First-principles data

gaseous Mo(NtBu)(NH2)2⁻, doublet, anion of: diamido(tert-butylimido)molybdenum by ωB97X-D3(BJ) → smallest molybdenum–nitrogen internuclear separation (central atom to ligand) 1.736 Å, center-to-ligand d$_{max}$(Mo–N) 2.018 Å, N-Mo-N bond angle (min.) 119 degrees, maximum bond angle θ(N-Mo-N) 120 degrees
gaseous Mo(NH2)3⁺, triplet, cation of: triamidomolybdenum by ωB97X-D3(BJ) → smallest molybdenum–nitrogen internuclear separation (central atom to ligand) 1.880 Å, center-to-ligand d$_{max}$(Mo–N) 1.885 Å, N-Mo-N bond angle (min.) 112 degrees, maximum bond angle θ(N-Mo-N) 123 degrees
gaseous Mo(Me-amd)2⁺, quartet, cation of: bis(N,N'-dimethylacetamidinato)molybdenum by ωB97X-D3(BJ) → smallest molybdenum–nitrogen internuclear separation (central atom to ligand) 1.997 Å, center-to-ligand d$_{max}$(Mo–N) 2.151 Å, N-Mo-N bond angle (min.) 64 degrees, maximum bond angle θ(N-Mo-N) 171 degrees
gaseous Mo(NEtMe)5 by PBE0-D3(BJ) → shortest Mo–N bond distance between the central atom and a ligand 1.946 Å, maximum Mo-N distance between the central atom and its ligands 2.117 Å, intrinsic atomic orbital charge on the central Mo 1.40 e, QTAIM charge on the central Mo 2.22 e
gaseous Mo(NtBu)2(NH2)⁺, singlet, cation of: amidobis(tert-butylimido)molybdenum by ωB97X-D3(BJ) → smallest molybdenum–nitrogen internuclear separation (central atom to ligand) 1.703 Å, center-to-ligand d$_{max}$(Mo–N) 1.912 Å, N-Mo-N bond angle (min.) 105 degrees, maximum bond angle θ(N-Mo-N) 111 degrees